First-principles data

compound & system & method & remark & Q$_{Bader}$ of C (ground state) [e] & C Bader charge (core-hole state, incl. hole charge) [e] & Bader electron gain ΔN of the adsorbate in response to core ionization (overestimates the transferred charge) & initial-state ΔBE(C 1s) range across like atoms (max − min) [eV] \\
\hline
(101) face of alpha-cristobalite SiO$_{2}$ with 2.4 O-bound trimethylsilyl groups and 2.4 OH groups per square nanometre & C atom (in a molecule with no bond to the surface; bonded to H, 2 C and Hf; one of 5 alike) of intact adsorbed HfCp(NMe2)3, adsorbate coverage of 0.61 per nm² & r2SCAN on r2SCAN+rVV10 geometries & one of several forms of this termination & -0.26 & -1.27 & 0.05 & 0.09 \\